Computed values

- amorphous InGaZnO4 of low density (4.75 g/cm³), In atom (neighbours O at 2.02, 2.12 and 2.14 Å; H at 1.75 Å; nearest metal Zn at 2.97 Å; 1.75 Å from the defect) at an O vacancy holding one H (charge +1; as H on metal; the missing O was bonded to 2 In and 1 Zn; nearest metals In at 2.1 Å, Zn at 2.5 Å, In at 2.6 Å, Zn at 2.9 Å and Zn at 3.7 Å): LAK on r2SCAN geometries (remark: such values missed their lab check, which had only other elements; a learned potential made the glass) quadrupole coupling constant C_Q of ¹¹⁵In -394 MHz, EFG asymmetry parameter η 0.36